Computed values

Calculations on Li4SeS (P4/mmm) with r2SCAN+rVV10 (remark: doubtful: it includes the strain energy of another functional's geometry) yield an energy of mixing from Li2S and Li2Se in the Fm-3m structure of 6.600 meV/atom.